Computed values

compound & symmetry & case & functional & remark & result & observed \\
\hline
hexagonal ordered W$_{0.5}$Mo$_{0.5}$Se$_2$ & P$\bar{6}$m2, hexagonal & V$_{\mathrm{Se}}$[0] (next to 3 Mo), 24 atoms per supercell & LDA & - & calculated energy gap between occupied and unoccupied states 0.194 eV & - \\
IrS2 & Pa-3 & Ru substituting for Ir, 1 in 8 & r2SCAN & doubtful & D(E) averaged from about 0.4 eV below to about 0.4 eV above E$_F$ 0.612 states/eV per atom & - \\
(110)-oriented cubic tantalum monocarbide surface & - & thickness t = 7.8 Å & PBEsol & - & surface energy 3.67 J m⁻² & TaC (phase not stated): mean surface energy = 1.29 J/m² (1373 K) \\
rock-salt BaSe & Fm-3m & neutral Se interstitial, 32-atom cell, Ba-rich & MACE-MPA-0+D3(BJ) (machine-learned potential) & - & defect formation energy 5.50 eV & - \\
monoclinic indium monosulfide & C2/m, monoclinic & sheet, 2L & PBEsol+D3 & - & ionisation energy 5.78 eV & - \\
(100)-oriented tetragonal ThCo$_2$Si$_2$ surface & I4/mmm, tetragonal & thickness t = 4.0 Å & rVV10 & - & D(E) averaged from about 0.2 eV below to about 0.2 eV above E$_F$ 0.576 states/eV per atom; maximum site-projected spin moment 0.000 μ_B & - \\
WVS4 & P-6m2 & - & PBE & - & D(E) averaged from about 0.4 eV below to about 0.4 eV above E$_F$ 0.297 states/eV per atom; degree of spin polarisation around E$_F$ -19.56 %; maximum site-projected spin moment 0.651 μ_B & - \\
rucklidgeite (PbBi$_2$Te$_4$) & R$\bar{3}$m, rhombohedral & sheet, 2L & r2SCAN+rVV10 & - & conduction band minimum below the vacuum level 4.34 eV & - \\
gallium(II) selenide & - & sheet & PBE & - & conduction band minimum below the vacuum level 4.03 eV & - \\
orthorhombic hafnium dioxide & Pca2$_1$, orthorhombic & - & r2SCAN & - & unit-cell edge length a 5.247 Å; unit cell dimension b 5.030 Å; lattice parameter c 5.060 Å & - \\
TaMoN & P4/nmm & (100) surface, 4.6 Å film & PBEsol & - & average distance from each atom to its closest neighbor 2.042 Å; slab thickness between the outermost nuclei 3.062 Å; minimum nearest-neighbour distance 1.991 Å & - \\
(010)-oriented chalcostibite copper antimony disulfide surface & - & thickness t = 9.6 Å & PBE+D3 & - & conduction band minimum below the vacuum level 4.32 eV & CuSbS2 (Pnma): electron affinity = 3.43 eV (XPS) \\